When the reaction Al(CH3)2* + F* → Al vacancy + AlF(CH3)2(g) at a top Al atom (originally bonded to 2 O and 2 F) on amorphous Al2O3 with 7.2 F/nm² (1.11 nm² supercell) is calculated with ωB97M-V//r²SCAN+rVV10 (remark: not checked against measurements; a state may be metastable; one patch of a glass that a learned potential made; the surface is metastable, as it has a lower form), the desorption energy (E_des) of the etch product is 2.61 eV.